DFT results

formula; system; method; remark; (+1/0) charge transition level above the VBM of 4H-SiC [eV]; (0/-1) charge transition level above the VBM of 4H-SiC [eV]; (-1/-2) charge transition level above the VBM of 4H-SiC [eV]
near-interfacial interstitial C in a stack of nitrided SiO2 on the polar faces of 4H-SiC; 0.4 Å into the 4H-SiC from interface 1, the Si face, (0001), of 4H-SiC against nitrided SiO2, bonded to 4 Si at charge +2, bonded to 4 Si at charge -2; HISS; "one site in one model; the defect moves or rebonds away from this site; the same calculation in HSE06 missed its lab check"; 1.54; 2.57; 3.24